When Li₂PtSb [F4̄3m] is calculated with DFT-PBE, the volume is 16 Å³/atom.